Computed values

1. ordered In0.375Al0.625P [Cm, No. 8]: BLYP+D3 (remark: doubtful) electron effective mass 0.37 m_e
2. ordered PbZr0.5Ti0.5O3 [Pmm2, No. 25]: AM05+U electron effective mass 0.32 m_e
3. ordered AlTa0.5Nb0.5O4 [Cm, No. 8], biaxially strained by +3.6% in the (001) plane: PBE electron effective mass 1.70 m_e
4. SnSi6C7 [R3m, No. 160]: PBEsol electron effective mass 0.40 m_e
5. ordered Na0.75Li0.25Cl0.75I0.25 [R3m, No. 160], ε_biax = +2% in the (0001) plane, all other strains zero: PBEsol electron effective mass 0.38 m_e
6. BN [Fmm2, No. 42], +2.4% uniaxial deformation along [100], cell otherwise fixed: rVV10 electron effective mass 0.49 m_e
7. KMgLaWO6 [F-43m]: LDA electron effective mass 1.11 m_e
8. ScTaO4 [P-4m2, No. 115], in the YTaO4 lattice: revPBE (remark: doubtful) electron effective mass 0.70 m_e
9. ordered PbHf0.5Ti0.5S3 [Pmm2, No. 25], 6 GPa: PBEsol (remark: doubtful) electron effective mass 0.36 m_e
10. ordered SrZr0.5Hf0.5O3 [P4/mmm, No. 123]: PBE electron effective mass 0.52 m_e
11. Ba3W2O9 [R-3c, No. 167], shear strain of +2.25% between the [1-100] and [0001] directions: PBEsol (remark: doubtful) electron effective mass 2.54 m_e
12. MgTiO3 [I4/mcm, No. 140]: mBJ (remark: doubtful) electron effective mass 1.01 m_e